Calculated properties

We ran DFT-r2SCAN on MnP-type vanadium monosulfide (-1.6% uniaxial strain along [100]) and found that its longest V bond length in the first coordination shell is 2.521 Å.